First-principles data

r2SCAN predicts that the point defect As_N (4-fold site) in Hf₂N₂O (space group #11) (1 of 16 replaced) (remark: doubtful: the cells may differ in a second way, such as a distortion that only some of them made, so their differences needn't come from the stated change) has a mean distance from the doped site to its 4 nearest neighbours of 2.643 Å.

r2SCAN predicts that a thin (110)-oriented layer of CaSc₄Pd₅ (~9 Å thick, indexed on the ordered crystal's axes, outermost Ca replaced by Sr) has a calculated band gap of 0.00 eV.